DFT results

Crystal  Space group  Theory  Formation energy from the elements [eV atom⁻¹]
SrMg$_{2}$Sn$_{4}$  C2/c  r2SCAN  -0.28
HoHTe  P$\bar{6}$m2  r2SCAN  -1.33
ScMg2Al  Cmcm  r2SCAN  -0.20
CuAu$_{2}$Te$_{4}$  C2/m  r2SCAN  0.02
ZrTaNb$_{6}$  Amm2  r2SCAN  0.05
KCuGaF$_{6}$  Pnma  r2SCAN+U  -2.66
CoAl2  Fddd  r2SCAN  -0.34
lithium hexachloroniobate (LiNbCl$_{6}$)  R$\bar{3}$  r2SCAN+rVV10  -1.69